formula; space group; method; result
SrAuIn3; I4mm; r²SCAN; "Au 5d orbital occupancy per atom 9.6; occupied Au 5d band center relative to the Fermi level -4.87 eV; In 5s orbital occupancy per atom 1.2; occupied In 5s band center relative to the Fermi level -5.54 eV; In 5p orbital occupancy per atom 2.3; occupied In 5p band center relative to the Fermi level -2.88 eV"
Sc4Pt3Ge; R-3m; r²SCAN; "lightness in the CIE L*a*b* color space 69; CIELAB a* (+ red, − green) 2; CIELAB b* 7; chroma (C*ab) 7"
C13H13F3O2; P-1; r2SCAN+rVV10; electron band mass 28.00 m_0
Fr2Pu2O7; C2/m; r2SCAN+U; "average QTAIM charge of Fr 0.91 e; average QTAIM charge of Pu 2.70 e; average QTAIM charge of O -1.03 e"